formula; system; functional; remark; result
reaction Al(N(CH3)2)3I* → Al(N(CH3)2)3* + I* on Al/Cu-terminated θ-CuAl2(101); -; harmonic transition-state theory on r2SCAN+rVV10//rev-vdW-DF2; the same calculation in rev-vdW-DF2 missed its lab check on barriers; "200 °C forward rate constant, log10(k/s⁻¹) 6.7; 300 °C forward rate constant, log10(k/s⁻¹) 7.8; 400 °C forward rate constant, log10(k/s⁻¹) 8.7; log10 of the reverse rate coefficient in s⁻¹ per surface site at 300 °C, for unit coverages of the reacting species 1.6"
reaction Co(iPr-amd)* + H* → Co* + HiPr-amd* on Co/Si-terminated CoSi2(110); HiPr-amd: N,N'-diisopropylacetamidine, iPr-amd: N,N'-diisopropylacetamidinate; harmonic transition-state theory on rev-vdW-DF2; this method missed its lab check on barriers; "200 °C forward rate constant per site at unit coverages, log10(k/s⁻¹) 3.3; 300 °C forward rate constant per site at unit coverages, log10(k/s⁻¹) 5.1; 400 °C forward rate constant per site at unit coverages, log10(k/s⁻¹) 6.4; log10 of the reverse rate coefficient in s⁻¹ per surface site at 300 °C, for unit coverages of the reacting species 4.7"
decomposition of MoO2Cl2* to MoOCl2* + O* over silicon-terminated Mo3Si(110) with preadsorbed chlorine (7.4 atoms/nm²); 1.35 nm² cell; harmonic transition-state theory on RPBE//rev-vdW-DF2; "the layer rearranges into a higher form than its reference, and a lower one may exist; may be too fast, as any rise to the separated fragments isn't counted; the reactant is unbound in this method, so this means little"; "200 °C forward rate constant, log10(k/s⁻¹) 10.3; 300 °C forward rate constant, log10(k/s⁻¹) 10.8; 400 °C forward rate constant, log10(k/s⁻¹) 11.2"
reaction Al(N(CH3)2)(iPr-amd)* → Al(N(CH3)2)* + iPr-amd* on Al-terminated NiAl(100); iPr-amd: N,N'-diisopropylacetamidinate; harmonic transition-state theory on r2SCAN+rVV10//rev-vdW-DF2; the same calculation in rev-vdW-DF2 missed its lab check on barriers; "200 °C forward rate constant, log10(k/s⁻¹) 6.4; 300 °C forward rate constant, log10(k/s⁻¹) 7.6; 400 °C forward rate constant, log10(k/s⁻¹) 8.5; log10 of the reverse rate coefficient in s⁻¹ per surface site at 300 °C, for unit coverages of the reacting species 2.1"
reaction Rh(C2H4)2(acac)* → Rh(C2H4)2* + acac* on Rh(111) precovered with 10.2 O per nm²; 1.57 nm² cell, acac: acetylacetonate; harmonic transition-state theory on r2SCAN+rVV10//rev-vdW-DF2; "the same calculation in rev-vdW-DF2 missed its lab check on clean surfaces' barriers; the energy of spin polarization is rev-vdW-DF2's; includes a transfer of charge that depends on the cell, and is probably overstated; the slab's lower magnetic state isn't used; may be too fast, as any rise to the separated fragments isn't counted"; "200 °C forward rate constant, log10(k/s⁻¹) -5.0; 300 °C forward rate constant, log10(k/s⁻¹) -1.7; 400 °C forward rate constant, log10(k/s⁻¹) 0.6"
CH3CH2I(ads) → C2H5(ads) + I(ads) on Ru(0001) at a CH2CHCH2 precoverage of 2.9 nm⁻²; 1.02 nm² cell; harmonic transition-state theory on optB88-vdW//rev-vdW-DF2; "the same calculation in rev-vdW-DF2 missed its lab check on clean surfaces' barriers; the program warned about an electronic state"; "200 °C forward rate constant, log10(k/s⁻¹) 11.0; 300 °C forward rate constant, log10(k/s⁻¹) 11.4; 400 °C forward rate constant, log10(k/s⁻¹) 11.7; log10 of the reverse rate coefficient in s⁻¹ per surface site at 300 °C, for unit coverages of the reacting species -1.2"
the reaction Ni(Me-amd)2* → Ni(CH3NC(CH3)NCH2)(Me-amd)* + H* on Ni/Si-terminated NiSi(111) precovered with 5.2 Cl per nm²; 1.54 nm² cell, Me-amd: N,N'-dimethylacetamidinate; harmonic transition-state theory on RPBE//rev-vdW-DF2; "the layer rearranges into a higher form than its reference, and a lower one may exist; the search may have missed a lower arrangement of the layer; may be too fast, as any rise to the separated fragments isn't counted"; "200 °C forward rate constant, log10(k/s⁻¹) 2.3; 300 °C forward rate constant, log10(k/s⁻¹) 4.2; 400 °C forward rate constant, log10(k/s⁻¹) 5.5; log10 of the reactive sticking coefficient at 300 °C, neglecting site blocking by the layer -15.7"
elementary step Al(CH3CH(CH2)CH3)(CH2CHCH2)* → CH3CH(CH2)CH3* + Al(CH2CHCH2)* on Ni2Al3(10-11) with Al termination; -; harmonic transition-state theory on RPBE//rev-vdW-DF2; -; "200 °C forward rate constant, log10(k/s⁻¹) 3.9; 300 °C forward rate constant, log10(k/s⁻¹) 5.4; 400 °C forward rate constant, log10(k/s⁻¹) 6.4; log10 of the reverse rate coefficient in s⁻¹ per surface site at 300 °C, for unit coverages of the reacting species 3.0"
dissociation of Ru(CO)4* into Ru(CO)3* and CO* on the Al-terminated RuAl(100) slab precovered by CO at 7.4 per nm²; 1.07 nm² cell; harmonic transition-state theory on RPBE//rev-vdW-DF2; "an adsorbed state may be short-lived; may be too fast, as any rise to the separated fragments isn't counted"; "200 °C forward rate constant, log10(k/s⁻¹) 10.8; 300 °C forward rate constant, log10(k/s⁻¹) 11.1; 400 °C forward rate constant, log10(k/s⁻¹) 11.4"
reaction Ir(hfac)(CO)2* → Ir(CO)2* + hfac* on Ir(211) precovered with 2.2 Si per nm²; 1.82 nm² cell, hfac: hexafluoroacetylacetonate; harmonic transition-state theory on optB88-vdW//rev-vdW-DF2; "the same calculation in rev-vdW-DF2 missed its lab check on clean surfaces' barriers; the barrier may be too high, as the path starts above the reactants' lowest state; the saddle has no imaginary mode on a rigid slab; may be too fast, as any rise to the separated fragments isn't counted"; "200 °C forward rate constant, log10(k/s⁻¹) 4.3; 300 °C forward rate constant, log10(k/s⁻¹) 5.6; 400 °C forward rate constant, log10(k/s⁻¹) 6.6; common logarithm of the reaction probability per molecule striking the surface from the gas at 300 °C 0.0"
boron-assisted abstraction MoO2Br2* + B* → MoO2Br* + BBr* on Mo(321) precovered with 16.2 B per nm²; 1.11 nm² cell; harmonic transition-state theory on r2SCAN+rVV10//rev-vdW-DF2; "the same calculation in rev-vdW-DF2 missed its lab check on clean surfaces' barriers; it may split as it lands; the search may have missed a lower arrangement of the layer; may be too fast, as any rise to the separated fragments isn't counted"; "200 °C forward rate constant per site at unit coverages, log10(k/s⁻¹) 1.1; 300 °C forward rate constant per site at unit coverages, log10(k/s⁻¹) 3.3; 400 °C forward rate constant per site at unit coverages, log10(k/s⁻¹) 4.8"
the reaction Mo((CH3)3CN)(N(CH3)2)* → Mo(N(CH3)2)* + (CH3)3CN* on Mo/Si-terminated tetragonal MoSi2(110); -; harmonic transition-state theory on rev-vdW-DF2; "this method missed its lab check on barriers; no saddle, and the path may rise further"; "200 °C forward rate constant, log10(k/s⁻¹) 2.8; 300 °C forward rate constant, log10(k/s⁻¹) 4.5; 400 °C forward rate constant, log10(k/s⁻¹) 5.7; log10 of the reverse rate coefficient in s⁻¹ per surface site at 300 °C, for unit coverages of the reacting species 6.9"
the reaction Si3H8* → SiH3SiH2* + SiH3* on Co/Si-terminated CoSi(100) precovered with 1.9 (Cp) per nm²; 1.56 nm² cell; harmonic transition-state theory on rev-vdW-DF2; "this method missed its lab check on clean surfaces' barriers; an adsorbate has partly split; an adsorbed state may be short-lived; it may split as it lands"; "200 °C forward rate constant, log10(k/s⁻¹) 8.8; 300 °C forward rate constant, log10(k/s⁻¹) 9.5; 400 °C forward rate constant, log10(k/s⁻¹) 10.1"
*HfNI3 → *HfNI2 + *I on the Hf/N-terminated HfN(100) facet; -; harmonic transition-state theory on RPBE//rev-vdW-DF2; the saddle has no imaginary mode on a rigid slab; "200 °C forward rate constant, log10(k/s⁻¹) 9.7; 300 °C forward rate constant, log10(k/s⁻¹) 10.1; 400 °C forward rate constant, log10(k/s⁻¹) 10.5; log10 of the reverse rate coefficient in s⁻¹ per surface site at 300 °C, for unit coverages of the reacting species 9.3"
reaction SiH3N(CH3)2* → SiH2N(CH3)2* + H* on Si-terminated IrSi(011) (axes b < a < c) precovered with 3.8 PF3 per nm²; 1.57 nm² cell; harmonic transition-state theory on rev-vdW-DF2; "this method missed its lab check on clean surfaces' barriers; the layer rearranges into a higher form than its reference, and a lower one may exist; may be too fast, as any rise to the separated fragments isn't counted"; "200 °C forward rate constant, log10(k/s⁻¹) 9.0; 300 °C forward rate constant, log10(k/s⁻¹) 9.6; 400 °C forward rate constant, log10(k/s⁻¹) 10.1"
reaction Ti(N(CH3)2)2Cl2* → Ti(N(CH3)2)Cl2* + N(CH3)2* on Si-terminated C54-TiSi2(111) precovered with 13.9 H per nm²; 1.36 nm² cell; harmonic transition-state theory on r2SCAN+rVV10//rev-vdW-DF2; "the same calculation in rev-vdW-DF2 missed its lab check on clean surfaces' barriers; the surface itself rearranges; the layer rearranges into a higher form than its reference, and a lower one may exist; may include a further rebuilding of the surface; getting through the layer probably has a higher barrier; may be too fast, as any rise to the separated fragments isn't counted"; "200 °C forward rate constant, log10(k/s⁻¹) 6.7; 300 °C forward rate constant, log10(k/s⁻¹) 7.0; 400 °C forward rate constant, log10(k/s⁻¹) 7.3; log10 of the reactive sticking coefficient at 300 °C, neglecting site blocking by the layer -5.3"
*SiCl3F → *SiCl3 + *F on the Si/Ti-terminated Ti5Si3(0001) facet; -; harmonic transition-state theory on r2SCAN+rVV10//rev-vdW-DF2; "the same calculation in rev-vdW-DF2 missed its lab check on barriers; run without spin, with rev-vdW-DF2's change with spin added; the program warned about an electronic state; the barrier may be too low, as DFT didn't follow the whole path"; "200 °C forward rate constant, log10(k/s⁻¹) 8.2; 300 °C forward rate constant, log10(k/s⁻¹) 9.0; 400 °C forward rate constant, log10(k/s⁻¹) 9.5; log10 of the reverse rate coefficient in s⁻¹ per surface site at 300 °C, for unit coverages of the reacting species -6.4; common logarithm of the reaction probability per molecule striking the surface from the gas at 300 °C 0.0"
elementary step CH2NH* → CH2N* + H* on D0₂₃-type ZrAl3(110) with Al termination; -; harmonic transition-state theory on r2SCAN+rVV10//rev-vdW-DF2; the same calculation in rev-vdW-DF2 missed its lab check on barriers; "200 °C forward rate constant, log10(k/s⁻¹) 2.4; 300 °C forward rate constant, log10(k/s⁻¹) 4.3; 400 °C forward rate constant, log10(k/s⁻¹) 5.7; log10 of the reverse rate coefficient in s⁻¹ per surface site at 300 °C, for unit coverages of the reacting species -1.2; common logarithm of the reaction probability per molecule striking the surface from the gas at 300 °C 0.0"
reaction Pt(CH3)3(Cp)* → Pt(CH3)2(Cp)* + CH3* on Si-terminated PtSi(011) (axes b < a < c) precovered with 15.8 Si per nm²; 1.58 nm² cell; harmonic transition-state theory on rev-vdW-DF2; "this method missed its lab check on clean surfaces' barriers; the surface itself rearranges; the search may have missed a lower arrangement of the layer; may be too fast, as any rise to the separated fragments isn't counted"; "200 °C forward rate constant, log10(k/s⁻¹) 4.7; 300 °C forward rate constant, log10(k/s⁻¹) 6.2; 400 °C forward rate constant, log10(k/s⁻¹) 7.2; common logarithm of the reaction probability per molecule striking the surface from the gas at 300 °C -6.7"
CH2C(CH)O* dissociating to CH2C(C)O* + H* on Al/Cu-terminated η2-CuAl(001) (b < c < a); -; harmonic transition-state theory on r2SCAN+rVV10//rev-vdW-DF2; the same calculation in rev-vdW-DF2 missed its lab check on barriers; "200 °C forward rate constant, log10(k/s⁻¹) -0.8; 300 °C forward rate constant, log10(k/s⁻¹) 1.7; 400 °C forward rate constant, log10(k/s⁻¹) 3.4; log10 of the reverse rate coefficient in s⁻¹ per surface site at 300 °C, for unit coverages of the reacting species 5.9"
NiHCl* + H* → NiCl* + H2* step on the (111) surface of Ni; -; harmonic transition-state theory on optB88-vdW//rev-vdW-DF2; the same calculation in rev-vdW-DF2 missed its lab check on barriers; "200 °C forward rate constant per site at unit coverages, log10(k/s⁻¹) 3.1; 300 °C forward rate constant per site at unit coverages, log10(k/s⁻¹) 5.0; 400 °C forward rate constant per site at unit coverages, log10(k/s⁻¹) 6.4; log10 of the reverse rate coefficient in s⁻¹ per surface site at 300 °C, for unit coverages of the reacting species 12.1"
reaction Cu(vtms)* → Cu* + vtms* on Cu(111); vtms: vinyltrimethylsilane, SiC5H12; harmonic transition-state theory on RPBE//rev-vdW-DF2; DFT didn't follow the whole path; "200 °C forward rate constant, log10(k/s⁻¹) 0.9; 300 °C forward rate constant, log10(k/s⁻¹) 3.1; 400 °C forward rate constant, log10(k/s⁻¹) 4.6; log10 of the reverse rate coefficient in s⁻¹ per surface site at 300 °C, for unit coverages of the reacting species 13.1"
the reaction Ta(NH3)Cp2* → TaCp2* + NH3* on N-terminated ε-TaN(10-11); -; harmonic transition-state theory on RPBE//rev-vdW-DF2; -; "200 °C forward rate constant, log10(k/s⁻¹) 10.6; 300 °C forward rate constant, log10(k/s⁻¹) 11.3; 400 °C forward rate constant, log10(k/s⁻¹) 11.8; log10 of the reverse rate coefficient in s⁻¹ per surface site at 300 °C, for unit coverages of the reacting species -3.8"
the reaction Si2Cl6* → SiCl2SiCl3* + Cl* on Si-terminated NbSi2(10-12) precovered with 13.7 Si per nm²; 1.53 nm² cell; harmonic transition-state theory on rev-vdW-DF2; "this method missed its lab check on clean surfaces' barriers; the layer has a lower arrangement that the search missed; may be too fast, as any rise to the separated fragments isn't counted"; "200 °C forward rate constant, log10(k/s⁻¹) 9.7; 300 °C forward rate constant, log10(k/s⁻¹) 10.1; 400 °C forward rate constant, log10(k/s⁻¹) 10.4; common logarithm of the reaction probability per molecule striking the surface from the gas at 300 °C -1.9"